Relaxed structures from a DFT study of an In vacancy near the interface of Al2O3 on In-terminated InP(001)

They can include metastable forms and reference structures, such as a clean host or a free molecule. Learned potentials proposed many of the starting structures, and made any amorphous part.

A periodic cell (Al58H2In55O98P48, net moment 1 μB), relaxed in r2SCAN:
261
Lattice="11.8136 0 0 0 11.8136 0 0.3338 0.4991 31.6408" pbc="T T T"
In 6.439 5.707 0.007
In 0.504 0.138 0.069
In 8.973 3.042 0.145
O 7.872 10.849 0.113
In 2.745 3.301 0.234
In 11.484 6.29 0.174
In 6.044 0.04 0.426
In 8.903 9.226 0.906
In 2.915 9.076 1.003
P 4.496 4.759 1.568
P 7.386 1.785 1.715
P 10.257 4.646 1.712
P 1.518 1.714 1.837
P 7.286 7.489 1.774
P 1.325 7.412 1.869
P 10.624 10.781 1.867
P 4.524 10.637 2.047
In 8.938 0.306 3.208
In 11.794 3.2 3.201
In 5.871 3.287 3.173
In 3.038 6.075 3.242
In 8.814 6.101 3.268
In 11.819 9.112 3.341
In 2.943 0.323 3.4
In 5.942 8.984 3.382
P 1.511 4.623 4.711
P 7.472 10.57 4.696
P 4.514 1.766 4.762
P 10.325 1.785 4.771
P 7.327 4.691 4.786
P 4.385 7.592 4.819
P 10.306 7.595 4.753
P 1.513 10.561 4.828
In 5.943 0.179 6.191
In 11.807 0.263 6.216
In 2.977 3.178 6.231
In 8.847 3.247 6.235
In 11.839 6.125 6.186
In 5.913 6.193 6.327
In 2.968 9.1 6.322
In 8.844 9.083 6.253
P 1.478 1.722 7.713
P 7.359 1.72 7.696
P 4.44 4.635 7.723
P 10.341 4.7 7.716
P 1.442 7.609 7.72
P 4.49 10.562 7.746
P 10.34 10.557 7.732
P 7.348 7.731 7.827
In 9.08 0.499 9.033
In 2.91 6.081 9.146
In 2.976 0.228 9.174
In 5.95 3.21 9.245
In 11.815 3.208 9.196
In 8.882 6.206 9.206
In 11.81 9.081 9.248
In 5.848 9.155 9.45
P 4.396 1.767 10.619
P 4.416 7.433 10.639
P 1.416 4.715 10.673
P 7.47 4.669 10.667
P 10.24 7.732 10.739
P 1.532 10.54 10.659
P 10.399 1.722 10.752
P 6.576 10.715 11.423
In 2.957 3.255 12.114
In 3.033 8.993 12.061
In 8.843 3.171 12.246
In 5.971 6.089 12.177
In 11.78 6.222 12.195
In 8.629 9.192 12.227
In 11.866 11.963 12.186
P 4.923 10.444 13.034
P 7.299 1.629 13.438
P 1.56 1.715 13.56
P 4.486 4.617 13.628
P 1.532 7.659 13.638
P 10.292 10.554 13.631
P 10.45 4.6 13.657
P 7.527 7.448 13.708
In 3.374 0.263 14.631
In 6.043 9.109 14.93
In 8.846 0.391 15.001
In 6.084 3.143 15.029
In 3.013 6.111 15.051
In 11.801 9.087 15.121
In 11.895 3.121 15.193
In 9.041 6.016 15.239
P 1.605 10.802 16.178
P 4.717 1.458 16.41
P 4.62 7.588 16.425
P 7.295 10.749 16.43
P 1.597 4.669 16.586
P 10.434 1.583 16.65
P 7.474 4.551 16.672
P 10.551 7.475 16.748
In 2.987 9.142 17.416
In 8.832 9.119 17.519
In 3.076 2.88 17.612
In 6.347 6.424 17.941
In 0.422 0.376 18.12
In 8.893 2.946 18.174
O 1.511 7.962 18.328
In 6.069 0.302 18.43
In 0.526 6.151 18.45
O 7.314 8.099 18.584
O 1.53 2.006 18.76
O 7.785 1.373 19.133
O 4.439 3.293 19.125
H 9.655 4.011 19.304
O 2.636 10.176 19.276
O 8.603 10.235 19.344
O 4.322 0.661 19.731
O 3.333 5.962 19.651
Al 1.305 8.993 19.724
O 5.607 10.211 19.792
O 0.682 4.572 19.896
O 6.037 5.818 19.945
Al 7.126 9.278 19.903
Al 4.569 4.803 19.967
O 11.407 9.325 19.969
O 11.533 11.772 20.046
Al 1.109 2.893 20.214
Al 10.086 10.644 20.294
Al 3.956 10.831 20.299
O 11.73 6.932 20.615
Al 4.367 2.21 20.718
Al 7.945 1.398 20.939
O 11.401 2.444 20.999
O 6.233 2.157 21.108
Al 3.053 6.785 21.127
O 2.259 8.32 21.071
O 2.579 2.906 21.208
O 9.518 0.432 21.312
Al 0.416 5.472 21.381
O 7.133 8.217 21.37
Al 6.168 6.699 21.518
Al 10.945 8.321 21.479
O 4.728 3.998 21.56
O 9.549 9.534 21.589
O 8.512 3.038 21.685
Al 11.365 0.764 21.754
O 3.159 10.631 21.968
Al 10.238 3.233 22.122
Al 6.669 3.657 22.105
O 2.081 5.625 22.123
O 4.506 6.886 22.123
O 7.285 11.936 22.125
O 4.252 1.153 22.324
O 10.89 4.87 22.382
O 1.217 0.884 22.532
O 6.887 5.424 22.536
Al 3.039 4.048 22.572
O 9.837 7.37 22.616
Al 2.139 9.237 22.607
Al 8.445 8.555 22.663
O 0.319 9.04 22.659
Al 5.927 1.051 22.792
Al 8.932 11.502 22.994
Al 2.832 12.116 22.981
O 10.826 11.453 23.19
O 10.941 2.302 23.457
O 6.463 2.66 23.557
Al 10.205 5.999 23.63
O 1.58 3.7 23.751
O 2.854 8.081 23.772
O 8.517 9.969 23.847
Al 0.987 2.017 23.941
O 4.117 4.72 23.859
Al 3.784 6.537 23.956
O 7.577 7.693 24.011
Al 11.744 10.206 23.964
O 8.783 1.096 24.147
Al 7.179 6.004 24.234
O 1.759 10.313 24.224
O 8.886 5.18 24.438
O 2.755 1.205 24.532
O 6.104 0.419 24.573
O 11.675 6.337 24.588
Al 7.279 1.725 24.787
O 5.28 6.83 24.846
Al 1.141 5.078 24.856
Al 10.242 1.632 25.095
Al 2.369 8.952 25.239
Al 8.142 8.947 25.279
O 12.028 1.405 25.408
Al 4.994 4.528 25.379
O 6.733 4.75 25.411
O 2.575 5.932 25.374
O 10.963 9.554 25.402
O 6.329 9.558 25.575
O 9.408 7.583 25.755
Al 8.462 4.123 25.894
Al 11.327 7.748 25.864
O 10.159 3.31 25.984
Al 5.379 8.153 26.036
Al 6.048 11.235 26.046
Al 3.654 1.374 26.051
O 4.573 2.942 26.128
O 7.771 2.488 26.24
O 1.006 4.262 26.445
O 1.211 8.3 26.374
O 3.7 8.73 26.357
O 9.694 0.46 26.491
O 4.533 11.796 26.738
O 8.555 9.718 26.891
Al 10.236 10.511 26.875
Al 0.723 0.959 26.992
O 4.468 5.307 27.002
Al 2.587 5.071 27.134
Al 11.379 3.58 27.241
O 11.064 6.525 27.198
Al 9.298 6.638 27.237
O 6.529 7.45 27.244
O 12.035 11.158 27.238
O 2.362 1.425 27.304
O 8.612 5.043 27.437
O 6.902 12.074 27.405
Al 8.387 1.282 27.587
Al 2.57 8.07 27.742
Al 4.785 3.627 27.889
O 11.517 1.983 28.047
O 1.899 6.409 28.104
Al 7.631 8.857 28.249
Al 5.523 6.315 28.259
O 3.044 3.78 28.37
O 10.783 9.418 28.421
O 4.125 7.53 28.544
Al 5.356 12.144 28.526
O 4.861 2.056 28.625
O 6.129 4.616 28.643
Al 12.06 6.127 28.559
O 6.06 9.681 28.629
O 8.815 7.471 28.659
O 8.538 2.674 28.76
O 11.649 4.422 28.822
Al 0.386 10.353 28.771
Al 3.041 1.907 28.935
Al 7.858 4.253 28.906
O 1.977 9.508 28.854
O 9.189 12.122 29.041
O 3.658 11.931 29.336
Al 10.642 1.214 29.416
Al 5.146 8.544 29.571
Al 9.985 8.396 29.679
O 11.452 7.105 29.814
O 8.45 9.541 29.767
O 6.097 7.082 29.93
O 11.777 11.702 29.9
Al 2.998 10.488 29.972
Al 8.019 11.209 29.995
O 6.417 12.022 30.019
O 1.728 2.151 30.155
Al 0.551 3.49 30.177
O 8.103 4.831 30.617
O 10.896 2.476 30.729
O 4.146 9.358 30.722
H 4.285 2.989 30.901
O 1.258 4.734 31.209
O 10.344 8.432 31.437
O 2.09 10.827 31.434

A periodic cell (Al58H2In55O98P48, net moment 1 μB), relaxed in r2SCAN:
261
Lattice="11.8136 0 0 0 11.8136 0 0.3338 0.4991 31.6408" pbc="T T T"
In 6.45 5.714 0.003
In 0.512 0.139 0.07
In 8.981 3.044 0.141
O 7.883 10.845 0.112
In 2.756 3.303 0.225
In 11.497 6.288 0.165
In 6.057 0.034 0.429
In 8.918 9.227 0.907
In 2.935 9.082 1.004
P 4.514 4.756 1.555
P 7.408 1.775 1.708
P 10.278 4.641 1.704
P 1.542 1.714 1.832
P 7.308 7.486 1.776
P 1.349 7.406 1.851
P 10.642 10.78 1.862
P 4.545 10.635 2.056
In 8.962 0.304 3.213
In 11.816 3.197 3.198
In 5.89 3.277 3.152
In 3.059 6.07 3.229
In 8.841 6.092 3.263
In 0.039 9.111 3.322
In 2.967 0.33 3.405
In 5.974 8.986 3.387
P 1.543 4.618 4.705
P 10.352 7.586 4.731
P 7.497 10.574 4.702
P 4.537 1.781 4.76
P 10.364 1.774 4.767
P 7.375 4.643 4.758
P 4.416 7.574 4.806
P 1.537 10.559 4.815
In 5.995 0.228 6.203
In 11.83 0.251 6.233
In 3.005 3.186 6.248
In 0.068 6.126 6.182
In 8.918 9.094 6.23
In 8.877 3.204 6.253
In 5.938 6.118 6.269
In 2.999 9.098 6.295
P 1.53 1.704 7.715
P 7.434 1.701 7.726
P 10.393 4.679 7.69
P 1.504 7.6 7.712
P 7.423 7.635 7.709
P 4.502 10.586 7.708
P 10.362 10.577 7.725
P 4.47 4.638 7.752
In 3.014 0.221 9.222
In 5.969 3.156 9.249
In 11.851 3.183 9.187
In 2.996 6.139 9.202
In 8.915 6.153 9.179
In 5.941 9.106 9.227
In 11.848 9.095 9.191
In 8.886 0.242 9.25
P 4.47 1.696 10.701
P 10.392 1.725 10.677
P 1.501 4.68 10.657
P 7.464 4.676 10.657
P 4.469 7.599 10.668
P 10.387 7.614 10.67
P 1.505 10.558 10.658
P 7.418 10.555 10.701
In 2.996 3.204 12.135
In 11.858 0.229 12.166
In 8.883 3.167 12.206
In 5.989 6.148 12.151
In 11.863 6.148 12.194
In 3.027 9.127 12.167
In 8.901 9.089 12.168
P 4.66 10.74 13.173
P 7.31 1.609 13.355
P 1.507 1.769 13.605
P 4.499 4.652 13.597
P 10.4 4.651 13.65
P 1.526 7.651 13.634
P 10.344 10.573 13.636
P 7.483 7.592 13.661
In 5.934 9.295 14.84
In 3.159 12.009 14.785
In 8.83 0.382 14.987
In 6.034 3.096 14.981
In 3.024 6.131 15.062
In 11.782 9.057 15.137
In 11.84 3.183 15.194
In 8.949 6.082 15.197
P 1.469 10.776 16.308
P 4.655 1.47 16.409
P 4.634 7.649 16.376
P 7.259 10.792 16.428
P 10.38 1.635 16.635
P 7.411 4.564 16.62
P 1.575 4.7 16.585
P 10.494 7.474 16.739
In 2.977 9.135 17.43
In 8.793 9.141 17.51
In 3.048 2.91 17.632
In 6.305 6.449 17.927
In 0.333 0.42 18.144
In 8.831 2.989 18.157
O 1.492 7.963 18.338
In 6.031 0.351 18.434
In 0.497 6.163 18.465
O 7.29 8.114 18.583
O 1.495 2.024 18.763
O 7.759 1.401 19.135
O 4.42 3.305 19.138
H 9.597 4.051 19.29
O 2.652 10.159 19.291
O 8.595 10.247 19.338
O 4.296 0.676 19.743
O 3.323 5.974 19.653
Al 1.296 9.006 19.728
O 5.605 10.238 19.798
O 0.667 4.582 19.905
O 6.027 5.831 19.938
Al 7.114 9.294 19.905
Al 4.559 4.816 19.974
O 11.399 9.336 19.977
O 11.513 11.782 20.073
Al 1.089 2.903 20.225
Al 10.072 10.651 20.303
Al 3.953 10.84 20.31
O 11.702 6.935 20.615
Al 4.347 2.223 20.73
Al 7.926 1.41 20.943
O 11.378 2.455 21.002
O 6.214 2.169 21.116
Al 3.039 6.793 21.132
O 2.234 8.321 21.081
O 2.561 2.916 21.215
O 9.494 0.442 21.32
Al 0.399 5.481 21.39
O 7.12 8.228 21.37
Al 6.156 6.708 21.516
Al 10.932 8.33 21.482
O 4.712 4.011 21.567
O 9.531 9.538 21.587
O 8.494 3.05 21.691
Al 11.342 0.779 21.772
O 3.149 10.636 21.977
Al 10.22 3.244 22.129
Al 6.655 3.667 22.112
O 2.066 5.634 22.127
O 4.494 6.894 22.124
O 7.264 11.947 22.13
O 4.234 1.163 22.333
O 10.876 4.878 22.392
O 1.202 0.891 22.538
O 6.873 5.434 22.536
Al 3.023 4.058 22.578
O 9.825 7.379 22.621
Al 2.124 9.243 22.613
Al 8.431 8.562 22.666
O 0.303 9.048 22.665
Al 5.91 1.061 22.8
Al 8.911 11.514 23
Al 2.817 12.12 22.988
O 10.807 11.459 23.197
O 10.927 2.302 23.455
O 6.446 2.67 23.564
Al 10.192 6.011 23.639
O 1.567 3.708 23.755
O 2.844 8.088 23.777
O 8.504 9.977 23.849
Al 0.978 2.025 23.947
O 4.105 4.727 23.863
Al 3.775 6.545 23.962
O 7.568 7.7 24.013
Al 11.73 10.214 23.968
O 8.766 1.107 24.152
Al 7.163 6.013 24.238
O 1.746 10.32 24.228
O 8.874 5.187 24.44
O 2.743 1.209 24.538
O 6.09 0.427 24.578
O 11.667 6.346 24.589
Al 7.263 1.735 24.795
O 5.274 6.838 24.845
Al 1.131 5.086 24.861
Al 10.231 1.636 25.098
Al 2.36 8.96 25.244
Al 8.135 8.953 25.281
O 12.017 1.412 25.41
Al 4.985 4.526 25.379
O 6.723 4.754 25.412
O 2.566 5.938 25.378
O 10.954 9.559 25.405
O 6.324 9.563 25.577
O 9.403 7.586 25.753
Al 8.453 4.128 25.895
Al 11.321 7.755 25.867
O 10.151 3.314 25.983
Al 5.373 8.158 26.039
Al 6.042 11.238 26.049
Al 3.649 1.374 26.054
O 4.568 2.942 26.128
O 7.762 2.495 26.246
O 0.998 4.266 26.447
O 1.204 8.306 26.379
O 3.694 8.735 26.358
O 9.687 0.464 26.491
O 4.527 11.796 26.742
O 8.552 9.722 26.892
Al 10.23 10.515 26.878
Al 0.718 0.963 26.992
O 4.464 5.308 27.001
Al 2.583 5.073 27.135
Al 11.371 3.581 27.241
O 11.059 6.526 27.196
Al 9.294 6.64 27.235
O 6.527 7.451 27.24
O 12.031 11.161 27.237
O 2.357 1.425 27.307
O 8.605 5.046 27.438
O 6.899 12.078 27.406
Al 8.384 1.286 27.591
Al 2.567 8.072 27.744
Al 4.783 3.628 27.889
O 11.513 1.985 28.047
O 1.897 6.411 28.104
Al 5.522 6.317 28.257
Al 7.63 8.859 28.25
O 3.041 3.78 28.369
O 10.782 9.419 28.419
O 4.124 7.532 28.543
Al 5.356 12.146 28.53
O 4.86 2.057 28.623
O 6.126 4.618 28.644
Al 12.056 6.127 28.555
O 6.06 9.683 28.625
O 8.814 7.472 28.658
O 8.534 2.675 28.763
O 11.645 4.423 28.822
Al 0.385 10.353 28.769
Al 3.041 1.908 28.935
Al 7.855 4.255 28.907
O 1.976 9.51 28.856
O 9.192 12.123 29.04
O 3.659 11.933 29.339
Al 10.646 1.212 29.418
Al 5.147 8.546 29.567
Al 9.986 8.395 29.677
O 11.452 7.106 29.808
O 8.451 9.54 29.766
O 6.099 7.086 29.926
O 11.782 11.701 29.899
Al 2.998 10.49 29.973
Al 8.024 11.208 29.995
O 6.422 12.021 30.02
O 1.728 2.151 30.154
Al 0.553 3.491 30.174
O 8.108 4.835 30.615
O 10.9 2.475 30.728
O 4.151 9.362 30.719
H 4.288 3 30.88
O 1.266 4.737 31.201
O 10.355 8.435 31.433
O 2.099 10.829 31.44

A periodic cell (Al58H2In55O98P48, charge +1), relaxed in r2SCAN:
261
Lattice="11.8136 0 0 0 11.8136 0 0.3338 0.4991 31.6408" pbc="T T T"
In 6.465 5.707 0
In 0.54 0.134 0.065
In 9.003 3.041 0.135
O 7.937 10.846 0.114
In 2.776 3.308 0.223
In 11.522 6.29 0.166
In 6.102 0.021 0.441
In 8.968 9.23 0.923
In 2.965 9.074 1.001
P 4.552 4.74 1.581
P 7.456 1.76 1.723
P 10.316 4.627 1.705
P 1.585 1.7 1.837
P 7.353 7.477 1.775
P 1.393 7.393 1.866
P 10.706 10.764 1.895
P 4.588 10.614 2.058
In 9.018 0.292 3.22
In 0.05 3.189 3.195
In 5.937 3.255 3.162
In 3.11 6.072 3.247
In 8.887 6.082 3.256
In 3.023 0.32 3.4
In 6.014 8.961 3.386
In 0.123 9.104 3.358
P 1.598 4.601 4.713
P 10.414 7.565 4.728
P 7.539 10.559 4.7
P 10.437 1.744 4.788
P 4.587 1.755 4.786
P 7.416 4.635 4.765
P 4.478 7.563 4.845
P 1.672 10.527 4.87
In 0.145 0.242 6.22
In 6.017 0.165 6.205
In 8.936 3.204 6.217
In 0.139 6.122 6.174
In 8.937 9.04 6.191
In 3.052 3.172 6.251
In 5.986 6.096 6.3
In 3.168 9.11 6.405
P 7.424 1.709 7.717
P 10.471 4.635 7.671
P 1.575 7.605 7.714
P 7.48 7.611 7.716
P 10.454 10.511 7.665
P 1.639 1.67 7.774
P 4.507 4.607 7.789
P 4.753 10.523 7.909
In 9.186 0.432 8.929
In 9.004 6.131 9.111
In 3.147 0.183 9.245
In 0.129 3.198 9.175
In 3.061 6.168 9.201
In 11.908 9.054 9.198
In 6.002 3.167 9.285
In 6.401 9.144 9.515
P 7.442 4.754 10.64
P 10.382 7.626 10.642
P 4.56 7.665 10.641
P 1.512 10.614 10.644
P 10.402 1.742 10.679
P 1.534 4.717 10.664
P 4.567 1.671 10.892
In 8.557 9.136 11.701
In 3.037 9.14 12.027
P 5.949 0.366 12.101
In 8.823 3.208 12.078
In 11.801 0.192 12.172
In 2.937 3.238 12.177
In 5.932 6.173 12.183
In 11.83 6.169 12.159
P 4.571 10.843 13.334
P 10.106 10.515 13.388
P 7.168 1.726 13.462
P 1.393 1.809 13.588
P 4.403 4.719 13.62
P 10.309 4.654 13.617
P 1.503 7.741 13.585
P 7.467 7.672 13.563
In 2.977 0.33 14.887
In 8.8 0.277 14.941
In 5.998 9.288 14.872
In 11.609 9.087 14.984
In 5.818 3.222 15.106
In 8.884 6.15 15.138
In 2.926 6.21 15.062
In 11.753 3.233 15.188
P 1.302 10.775 16.26
P 4.57 7.716 16.352
P 4.569 1.482 16.469
P 7.24 10.811 16.458
P 10.281 1.646 16.567
P 7.359 4.621 16.607
P 1.509 4.736 16.579
P 10.454 7.496 16.684
In 2.874 9.182 17.381
In 8.776 9.147 17.519
In 2.978 2.961 17.66
In 6.232 6.493 17.93
In 0.242 0.451 18.128
In 8.765 2.996 18.136
O 1.446 7.981 18.326
In 5.998 0.355 18.479
In 0.471 6.177 18.483
O 7.245 8.14 18.572
O 1.419 2.043 18.744
O 7.733 1.407 19.133
O 4.391 3.32 19.133
H 9.588 4.056 19.226
O 2.613 10.182 19.258
O 8.567 10.257 19.337
O 3.298 5.984 19.64
O 4.252 0.689 19.74
Al 1.268 9.021 19.724
O 5.58 10.265 19.789
O 0.639 4.587 19.904
O 5.998 5.845 19.929
Al 7.087 9.308 19.911
Al 4.532 4.826 19.978
O 11.373 9.35 19.978
O 11.468 11.803 20.055
Al 1.049 2.906 20.23
Al 10.043 10.662 20.309
Al 3.91 10.849 20.299
O 11.676 6.938 20.6
Al 4.318 2.231 20.737
Al 7.902 1.416 20.952
O 11.338 2.464 20.998
O 6.188 2.174 21.108
Al 3.015 6.798 21.127
O 2.217 8.331 21.064
O 2.533 2.92 21.203
O 9.466 0.445 21.327
Al 0.372 5.487 21.392
O 7.093 8.235 21.367
Al 6.135 6.713 21.518
Al 10.907 8.336 21.479
O 4.684 4.014 21.564
O 9.503 9.537 21.581
O 8.469 3.057 21.687
Al 11.309 0.797 21.792
O 3.119 10.637 21.958
Al 10.192 3.254 22.138
Al 6.632 3.667 22.115
O 2.041 5.637 22.116
O 4.471 6.89 22.115
O 7.236 11.947 22.127
O 4.209 1.16 22.331
O 10.852 4.885 22.396
O 1.182 0.895 22.532
O 6.85 5.435 22.532
Al 2.997 4.062 22.576
O 9.809 7.382 22.616
Al 2.105 9.24 22.607
Al 8.412 8.563 22.667
O 0.286 9.047 22.657
Al 5.883 1.055 22.809
Al 8.886 11.514 23.006
Al 2.791 12.112 22.988
O 10.786 11.453 23.194
O 10.909 2.286 23.442
O 6.422 2.666 23.563
Al 10.172 6.022 23.649
O 1.547 3.709 23.75
O 2.828 8.085 23.768
O 8.489 9.975 23.849
Al 0.971 2.023 23.949
O 4.087 4.723 23.861
Al 3.761 6.543 23.97
O 7.56 7.696 24.011
Al 11.715 10.211 23.964
O 8.745 1.11 24.15
Al 7.139 6.013 24.239
O 1.737 10.321 24.215
O 8.855 5.183 24.436
O 2.727 1.203 24.537
O 6.073 0.423 24.581
O 11.657 6.348 24.587
Al 7.243 1.736 24.8
O 5.27 6.84 24.834
Al 1.118 5.088 24.863
Al 10.216 1.631 25.098
Al 2.353 8.961 25.238
Al 8.13 8.947 25.284
O 12.005 1.409 25.406
Al 4.974 4.499 25.372
O 6.708 4.742 25.405
O 2.556 5.939 25.376
O 10.947 9.555 25.403
O 6.323 9.558 25.579
O 9.399 7.576 25.748
Al 8.444 4.124 25.892
Al 11.318 7.754 25.869
O 10.145 3.311 25.978
Al 5.371 8.153 26.039
Al 3.643 1.355 26.053
O 4.565 2.919 26.125
Al 6.037 11.23 26.054
O 7.754 2.491 26.249
O 3.689 8.73 26.348
O 0.993 4.26 26.445
O 1.2 8.305 26.375
O 9.68 0.457 26.484
O 4.523 11.782 26.746
O 8.553 9.713 26.895
Al 10.227 10.511 26.88
Al 0.713 0.957 26.987
O 4.46 5.29 26.991
Al 2.58 5.063 27.135
Al 11.366 3.575 27.24
O 11.057 6.52 27.195
Al 9.29 6.633 27.234
O 6.53 7.439 27.234
O 12.024 11.157 27.236
O 2.354 1.409 27.307
O 8.602 5.039 27.435
O 6.898 12.071 27.409
Al 8.384 1.278 27.591
Al 2.567 8.065 27.737
Al 4.782 3.614 27.887
O 11.513 1.979 28.045
O 1.897 6.405 28.101
Al 5.525 6.302 28.248
Al 7.636 8.851 28.254
O 3.039 3.765 28.363
O 10.786 9.409 28.419
O 4.13 7.522 28.528
Al 5.365 12.134 28.542
O 4.864 2.046 28.629
O 6.127 4.605 28.637
Al 12.057 6.119 28.552
O 6.064 9.672 28.623
O 8.817 7.463 28.661
O 8.54 2.665 28.765
O 11.652 4.414 28.823
Al 0.388 10.345 28.767
Al 3.045 1.891 28.932
Al 7.857 4.243 28.905
O 1.979 9.502 28.852
O 9.205 12.112 29.032
O 3.667 11.92 29.344
Al 10.656 1.203 29.42
Al 5.152 8.531 29.56
Al 9.994 8.385 29.679
O 11.452 7.089 29.812
O 8.457 9.527 29.771
O 6.099 7.069 29.925
O 11.794 11.693 29.902
Al 3.004 10.475 29.971
Al 8.048 11.198 30.001
O 6.443 12.005 30.032
O 1.742 2.141 30.16
Al 0.57 3.485 30.172
O 8.117 4.822 30.615
O 10.917 2.467 30.73
O 4.157 9.345 30.713
H 4.315 3.037 30.868
O 1.284 4.728 31.204
O 10.386 8.441 31.433
O 2.116 10.815 31.446
